trigonal AgBi4Te7 [P-3m1] by r²SCAN+rVV10 -> electric field gradient V_zz at Ag 0.96 ×10²¹ V/m², quadrupole asymmetry parameter for silver 0.00
Co2(SeO3)F2 [Pnma] by r²SCAN+U -> electric field gradient V_zz at F -6.27 ×10²¹ V/m², quadrupole asymmetry parameter for fluorine 0.44
CsLuW2O8 [P2/c] by r²SCAN -> electric field gradient V_zz at Cs 7.84 ×10²¹ V/m², quadrupole asymmetry parameter for cesium 0.35, Cs NQCC (absolute value) 0.650 MHz, highest nuclear quadrupole resonance frequency of cesium 0.138 MHz, electric field gradient V_zz at Lu 7.59 ×10²¹ V/m², quadrupole asymmetry parameter for lutetium 0.58
tetragonal Hf4WIn3 [P4/mmm] by r²SCAN -> electric field gradient V_zz at W 34.8 ×10²¹ V/m², quadrupole asymmetry parameter for tungsten 0.00
Ba2GeF8 [C2/m] by r²SCAN -> electric field gradient V_zz at Ba -13.7 ×10²¹ V/m², quadrupole asymmetry parameter for barium 0.46, Ba NQCC (absolute value) 78.2 MHz, highest nuclear quadrupole resonance frequency of barium 40.5 MHz, electric field gradient V_zz at Ge 1.73 ×10²¹ V/m², quadrupole asymmetry parameter for germanium 0.58
LiCaLaS3 [Pnma] by r²SCAN -> electric field gradient V_zz at Li 0.034 ×10²¹ V/m², quadrupole asymmetry parameter for lithium 0.85, Li NQCC (absolute value) 0.033 MHz, highest nuclear quadrupole resonance frequency of lithium 0.018 MHz, electric field gradient V_zz at Ca 1.26 ×10²¹ V/m², quadrupole asymmetry parameter for calcium 0.56
Mn2BrF3 [P-3m1] by r²SCAN+U+rVV10 -> electric field gradient V_zz at Br 6.52 ×10²¹ V/m², quadrupole asymmetry parameter for bromine 0.00, Br NQCC (absolute value) 48.7 MHz, highest nuclear quadrupole resonance frequency of bromine 24.3 MHz, electric field gradient V_zz at F -4.32 ×10²¹ V/m², quadrupole asymmetry parameter for fluorine 0.37
La2FeRu2 [Immm] by r²SCAN -> electric field gradient V_zz at La 7.11 ×10²¹ V/m², quadrupole asymmetry parameter for lanthanum 0.32, La NQCC (absolute value) 35.4 MHz, highest nuclear quadrupole resonance frequency of lanthanum 7.52 MHz, electric field gradient V_zz at Fe -3.73 ×10²¹ V/m², quadrupole asymmetry parameter for iron 0.46